Calculated properties

formula; symmetry; theory; result
tetragonal BaAuIn₂Al; I4mm; r2SCAN; "unscreened free-carrier plasma energy ħω_p 5.22 eV; lowest principal unscreened plasma frequency 4.82 eV; lowest plasmon frequency 10.96 eV; −Re(ε)/Im(ε) at a wavelength of 633 nm 0.45; absorptance averaged over the solar spectrum in the opaque limit 38 %; daylight transmittance of a 10 nm film 30 %"
Ca6Tc3O14; P3; r2SCAN; enthalpy of formation -2.48 eV/atom